Calculations on SiCl4 on Si-terminated NiSi2(111) with detailed balance with unit sticking on r²SCAN+rVV10//rev-vdW-DF2 (remark: the same calculation in rev-vdW-DF2 missed its lab check on binding energies) yield a log10 of the rate constant for desorption in s⁻¹ at 200 °C of 11.8, a log10 of the rate constant for desorption in s⁻¹ at 300 °C of 12.4 and a log10 of the rate constant for desorption in s⁻¹ at 400 °C of 12.8. Calculations on Tc on Ga's site in beta-Ga2O3 (space group C2/m) (on the Ga site with 6 O neighbours at a mean 2.00 Å, net spin 3 μB at charge +1 and 2 μB at charge 0) with r²SCAN (remark: the host also self-traps holes; from an extrapolated curve; such barriers missed their lab check, and real ones can be far lower) yield a hole capture barrier from Marcus theory (initial charge state 0) of 1.49 eV. Calculations on an O atom (bonded to 2 In and 1 Ga; 3.20 Å from the defect) at interstitial H (charge +1; as a hydroxyl; nearest metals Ga at 2.4 Å, Ga at 2.6 Å, In at 2.7 Å, In at 2.8 Å and Ga at 2.9 Å) in amorphous InGaZnO4 cooled from the melt at 270 K/ps with r²SCAN (remark: such values missed their lab check; a learned potential made the glass; the sign means little, as η is near 1) yield a ¹⁷O QCC (C_Q) of 4.45 MHz and a quadrupolar asymmetry parameter ηQ of 0.98. Calculations on the reactant complex of the gas-phase reaction HfI4 + Si(NH2)4 → Hf(NHSi(NH2)3)I3 + HI (singlet; second reactant: a molecular model of an amino group; surface modeled: silicon nitride) with ωB97X-D3(BJ) yield an interatomic distance R(Hf-I) for the bond cleaved during the reaction of 2.78 Å, a Mayer bond order (MBO) of the Hf–I bond cleaved during the reaction of 0.99, an interatomic distance R(H-N) for the bond cleaved during the reaction of 1.01 Å, a Mayer bond order (MBO) of the H–N bond cleaved during the reaction of 0.91, a Hf–N distance (bond formed in the reaction) of 2.36 Å and a Hf-N MBO (bond formed on reaction) of 0.46. Calculations on Ru(C2H5)Cl3 on Al-terminated RuAl(100) with RPBE//rev-vdW-DF2 (remark: the same calculation in rev-vdW-DF2 missed its lab check) yield a formation energy (reference phases: Ru(s), CH4(g), HCl(g), H2(g)) of -1.33 eV. Calculations on vacancy-assisted cobalt migration in vanadium nitride VN (space group P-6m2) (replacing nitrogen, with a nitrogen-site vacancy as its partner) with r²SCAN (remark: not checked against measurements; an upper bound; a lower path may be missing; activation energies built on it missed their lab check) yield an activation energy for migration within the (001) plane of 3.62 eV and an energy of the highest solute–vacancy exchange transition state above the lowest-energy solute–vacancy pair of 1.65 eV. With PBEsol on rescaled r²SCAN geometries, we obtain for hydrogen diffusing interstitially in tantalum boride TaB2 (space group P6/mmm) (remark: not checked against measurements; the real crystal is probably full of vacancies, unlike this ideal one) an activation barrier for 3D migration neglecting zero-point vibrational energy of 1.26 eV and an activation energy for three-dimensional migration including r2SCAN zero-point energy of 1.25 eV. With ωB97M-V//ωB97X-D3(BJ), we obtain for the gas-phase dissociative electron attachment e⁻ + Hf(CF3)(OMe)3 → Hf(CF3)(OMe)2 + OCH3⁻ (remark: not checked against measurements) a 0 K thermochemical limit for the reaction of 3.98 eV. With r²SCAN, we obtain for an O atom (bonded to 1 In and 3 Zn; 3.89 Å from the defect) at an O vacancy (charge +2; the missing O was bonded to 2 In and 2 Zn; nearest metals In at 2.5 Å, Zn at 2.6 Å, Zn at 2.6 Å, Zn at 2.6 Å and In at 2.7 Å) in amorphous 5:1:6 indium-gallium-zinc oxide (remark: not checked against measurements; a learned potential made the glass; without the cell's charged background, about 0.2 eV higher per unit of positive charge; with the core hole its sign may differ) an initial-state O 1s core-level binding energy shift relative to the O average in the defect-free film of 0.52 eV and an initial-state O 1s core-level binding energy shift relative to the same atom in the defect-free structure of 0.36 eV. With r²SCAN, we obtain for V_C at the C core of the basal-plane 30° Shockley partial in SiC (space group P6_3mc) (4H polytype, Burgers vector 1/3⟨1-100⟩, line along ⟨11-20⟩, glide plane (0001), core structure: glide set, with its core atoms paired along the line, one defect per 12.3 Å of line) (remark: this method missed its lab check in Si) a defect–dislocation interaction energy at EF = Eg/2 above the VBM, attraction counted as positive, charge 0 at the core and +2 in bulk of 3.70 eV, a binding energy to the dislocation in charge state +1 (positive = attractive) of 3.22 eV and a binding energy to the dislocation in charge state 0 (positive = attractive) of 3.76 eV. Calculations on Pt(MeCp)Me3 adsorbed on bare NiSi(010), in the setting Pnma, whose b is the shortest axis (associative (non-dissociative) adsorption at 0.89 nm⁻²) with vdW-DF2 (remark: not checked against measurements; partly dissociated, with a bond stretched by over 18%; the thin slab distorts; the surface is metastable, as it has a lower form; at best metastable, as a reacted form is lower in r2SCAN+rVV10) yield an E_ads (negative for stable adsorption) of -0.90 eV. Calculations on the reaction [C4H10O3P]H* + MoO2Cl2 → [C4H10O3P]MoOCl2(OH)* at a full inhibitor layer of butylphosphonic acid (bound by BuPO3H2 → PC4H10O3* + ½ H2; 5.7 per nm²) on Ru (0001), bare (at a gas pressure of 10 Pa, in a 1.57 nm² simulation cell) with transition-state theory on rev-vdW-DF2//r²SCAN+rVV10 (remark: not checked against measurements; an inhibitor lifts off the surface, over an unknown barrier; an unconfirmed saddle; its electronic state is in doubt; the adsorbed precursor is ionized, so this holds only at about one per cell; the reference layer relaxed to a lower form; with estimated vibrations) yield a log10 of the first-order rate constant for reaction of the adsorbed species, in s⁻¹, at 400 °C of 2.6. With transition-state theory on CCSD(T)//PBE0-D3(BJ), we obtain for the gas-phase reaction Ga(NHMe)3 → GaH(NHMe)2 + HN=CH2 (remark: not checked against measurements) a lg(k∞/s⁻¹) at T = 200 °C of -9.8, a lg(k∞/s⁻¹) at T = 300 °C of -5.8 and a lg(k∞/s⁻¹) at T = 400 °C of -3.0. Calculations on the reaction Si-N + HF → Si-F + H-N of one molecule with one Si-N bond in hydrogenated amorphous silicon carbonitride (SiCN:H) with 21% H (modelled as Si46N32C26H28) (at one 1.81 Å bond picked for a low transition state, with the attacked Si bonded to 2 N and 2 C, and the leaving N to 3 Si at angles of 95° and 130° to the bond, in the product) with r²SCAN+rVV10 (remark: the glass is a bond-switching model) yield a Bader effective charge of the Si being attacked of 2.96 e, a Bader charge of the leaving nitrogen of -2.03 e, a Bader effective charge of the F atom originating from the molecule of -0.88 e and a net atomic charge of the transferred H from Bader analysis of 0.48 e. Calculations on C at the Σ11 STGB (boundary plane (113), tilt axis [1-10]) in fcc Ir (interstitial dopant, areal concentration 1.17×10¹⁸ m⁻²) with LAK + Landauer transport (remark: the same calculation in r2SCAN missed its lab check on pure metals' clean boundaries; may not be converged) yield an impurity-induced excess boundary resistance (resistance × area) of 0.020 fΩ m², an area-normalized resistance of 0.320 fΩ m², an average electron reflection coefficient of 39.1 % and an area-normalized Landauer conductance of 1.220 ×10¹⁵ S/m². With transition-state theory on rev-vdW-DF2//r²SCAN+rVV10, we obtain for the reaction O-H* + HfCl4 → O-HfCl3* + HCl at a full inhibitor layer of acetic acid (bound by AcOH + OH* → C2H3O2* + H2O; 3.8 per nm²), less one molecule per cell, on native-oxide model for ruthenium consisting of a disordered RuO2 layer on Ru(0001) with 3.8 OH per square nanometre (at a gas pressure of 10 Pa, in a 1.57 nm² simulation cell) (remark: not checked against measurements; from a constrained structure, not a true saddle; its electronic state is in doubt; one patch of a glass that a learned potential made; other bonds change too; the reference layer relaxed to a lower form; the true top may be higher; with estimated vibrations) a log10 of the net rate per site in s⁻¹ at 150 °C, ignoring competing reactions of 4.2, a log10 of the net rate per site in s⁻¹ at 250 °C, ignoring competing reactions of 4.1 and a log10 of the net rate per site in s⁻¹ at 350 °C, ignoring competing reactions of 4.1. With HSE06, we obtain for B_O in C-type Dy2O3 (remark: the host's gap may be too narrow; 4f levels left out) a (3+/4+) thermodynamic transition level above the valence band edge of 2.74 eV, a (3+/4+) thermodynamic transition level below the conduction band edge of 2.74 eV, a (2+/3+) thermodynamic transition level above the valence band edge of 3.45 eV, a (2+/3+) thermodynamic transition level below the conduction band edge of 2.02 eV, a (0/2+) thermodynamic transition level above the valence band edge of 4.17 eV and a (0/2+) thermodynamic transition level below the conduction band edge of 1.30 eV. With ωB97M-V/SMD//B3LYP-D4 with no outer waters, we obtain for the dication [RuO(NH3)(H2O)4]²⁺ in water (oct., spin mult. 3) a Ru–NH3 Wiberg bond index of 0.49, a Ru–oxo Wiberg bond index of 1.67, a WBI_min(Ru–OH2) of 0.20 and a maximum Ru–OH₂ Wiberg bond index of 0.34. Calculations on the (110) surface of Al-Ta compound Al3Ta (space group I4/mmm) (outer planes as cut: Al2/AlTa/Al2/AlTa at depths of 0.0/1.4/2.7/4.1 Å, axes: 3.8 × 3.8 × 8.6 Å) with r²SCAN+rVV10//rev-vdW-DF2 (remark: not checked against measurements) yield a surface energy σ (at mid-range chemical potentials) of 1.55 J m⁻². With optB88-vdW//rev-vdW-DF2, we obtain for atomic C adsorbed on Mo/Si-terminated tetragonal MoSi2(110) (remark: the same calculation in rev-vdW-DF2 missed its lab check) an E_form using CH4 gas and H2 gas as references of 1.38 eV. Calculations on cleavage through a sheet of S on Co sites in the (0001) plane of Co (space group P63/mmc) (4.78 S per nm² or 1 per 4 primitive cells of the plane, neutral cell, cut between atomic planes 1.98 Å apart) with PBEsol (remark: this method missed its lab check) yield a segregation energy per S atom from the bulk to the relaxed fracture surface (negative for an embrittler) of -1.57 eV and a relative shift of the relaxed separation work from the pure-crystal value of -23.7 %. Calculations on the Au_Si-H_i complex in diamond cubic Si (space group Fd-3m) (charge -1, C1 but nearly Cs symmetry, atom: the defect's H, with 1 Au as neighbours) with r²SCAN yield a highest local vibrational mode (LVM) frequency with only this atom allowed to move of 1919 1/cm, an Einstein wavenumber along the intermediate principal axis (all other atoms fixed) of 464 1/cm and an Einstein-oscillator wavenumber ν̃_E for one atom vibrating along its axis of smallest force constant in an otherwise rigid lattice of 458 1/cm. With HSE06, we obtain for Sb adatom on free-standing monolayer 2H-WS2 (remark: the carrier is lower when delocalised; such values missed their lab check) a (−/0) thermodynamic transition level above the valence band edge of 2.71 eV, a (−/0) thermodynamic transition level below the conduction band edge of -0.35 eV and a vacuum-aligned ε(0/-1) of -3.40 eV. Calculations on the gas-phase dissociative ionization e⁻ + IrCp(chd) → Ir(chd)⁺ + Cp + 2 e⁻ (chd: 1,3-cyclohexadiene) with r²SCAN-D4//ωB97X-D3(BJ) (remark: not checked against measurements) yield a 0 K thermochemical limit for the reaction of 11.38 eV.